DFT results

Calculations on CoFeAs in No. 129 with PBEsol (remark: without LO-TO splitting) yield a highest zone-center phonon of 347 cm-1.

Calculations on Zn₃CuS₄ in No. 215 (under uniaxial strain of +3% in the [111] direction) with r²SCAN yield a density of states within about 0.2 eV of the Fermi level of 0.619 states/eV per atom, an energy relative to the unstrained cell of 5.171 meV/atom and a uniaxial stress, positive in tension of 3.013 GPa.

With HSE06+D3(BJ), we obtain for CS2 in Pna21 (at 1.5 GPa) a computed smallest direct gap of 3.786 eV and an enthalpy relative to the Pnma structure of 5.50 meV/atom.

Calculations on RhSeSO₈ in No. 8 (at p = 4 GPa) with rev-vdW-DF2 yield a longest distance from O to its first shell of neighbours of 1.983 Å and a change in volume of -13.00 %.